DFT results

Q: What does DFT (r2SCAN) give for orthorhombic ZnCd3Se2Te2 (#38)?
A: The heat of formation is -0.64 eV/atom.

Q: What does DFT (r2SCAN) give for monoclinic Sb4Al4P3As5 (#8)?
A: The heat of formation is -0.17 eV/atom.

Q: What does SCAN+rVV10 give for tetragonal AlPt2Mg (#139)?
A: The heat of formation is -1.18 eV/atom.

Task: estimate the PET-MAD-S 1.6 (machine-learned potential) result for AgCs2AlF6 (Fm-3m).
Answer: heat of formation -3.08 eV/atom

Q: What does WC give for tetragonal GaInAg2Se4 (#82)?
A: The heat of formation is -0.39 eV/atom.

Q: What does DFT (PBEsol) give for tetragonal Cd2AsAt (#122)?
A: The heat of formation is -0.25 eV/atom.

Task: estimate the SevenNet-0+D3(BJ) (machine-learned potential) result for monoclinic Hf2H4Se3S (#8) (remark: doubtful: it relaxed to a cell whose proportions differ from the given one's by over 8%).
Answer: heat of formation -0.86 eV/atom

Q: What does DFT (r2SCAN) give for TiWCu (I4mm)?
A: The heat of formation is 0.25 eV/atom.